Computed values

* InAl2N3 (space group I-4m2), +0.5% biaxial strain in the (001) plane: TASK calculated direct band gap 2.766 eV
* Cd4ZnSeTe4 (space group I-4m2), -1.5% biaxial strain in the (001) plane: vdW-DF3-opt1 calculated direct band gap 0.425 eV